Computed values

1. CuHgCo2S4 (P2/m, no. 10): PET-OMat-S (machine-learned potential) E_mix (ref. HgCoS2 and CuCoS2, both R-3m) 21.15 meV atom⁻¹